{"compound": "LaSbTe", "space_group": "P4/nmm", "system": "(0 0 1) facet, slab thickness = 9.4 Å", "method": "GGA-PBEsol", "mean distance to the nearest neighbour [Å]": 3.183, "distance between the film's outermost nuclei [Å]": 7.156, "shortest distance between two atoms [Å]": 3.086}
{"compound": "Cd2P3Cl", "space_group": "C2/c", "system": "(001) surface, 15.1 Å film", "method": "GGA-PBE", "surface energy [J/m2]": 0.65}
{"compound": "InGaAlP₃", "space_group": "P3m1", "system": "(112̄0) facet, slab thickness = 6.0 Å", "method": "PBE0@PBE", "ionization energy [eV]": 6.28}
{"compound": "ordered Hf₀.₅Ti₀.₅Si", "space_group": "Pmc2₁", "system": "substitutional Mn on the Ti site, 1/8 substitution", "method": "AM05", "remark": "doubtful: it includes the strain energy of another functional's geometry", "substitution energy [eV]": 2.13}
{"compound": "BiSb₃Se₃Te₃", "space_group": "Cm", "system": "nanosheet, thickness of 2 layers", "method": "PBE+D3(BJ)", "computed band gap [eV]": 0.33}
{"compound": "HfZr2CN2", "space_group": "P-3m1", "system": "(10-10) surface, 11.2 Å film", "method": "LDA", "work function [eV]": 3.80}
{"compound": "InGaPAs", "space_group": "R3m", "system": "(112̄0) facet, slab thickness = 8.3 Å", "method": "GGA-PBE", "ionization energy [eV]": 5.12}
{"compound": "ScIn₂Ga₃N₆", "space_group": "Cm", "method": "PET-OMat-S (machine-learned potential)", "energy of formation [eV/atom]": -0.48}
{"compound": "Ru", "space_group": "Fm-3m", "system": "neutral Ru vacancy, 27-atom cell", "method": "AM05", "density of states within about 0.4 eV of the Fermi level [states/eV per atom]": 1.027}
{"compound": "scheelite-type silver(I) perrhenate", "method": "PBE0@PBE", "computed band gap [eV]": 4.53}
{"compound": "FeCoB₂", "space_group": "Pmn2₁", "method": "GGA-PBE", "energy of formation [eV/atom]": -0.36}
{"compound": "ordered Ta₀.₂₅Nb₀.₇₅N", "space_group": "Imm2", "system": "(1 0 0) facet, slab thickness = 4.4 Å", "method": "LDA", "work function [eV]": 4.18}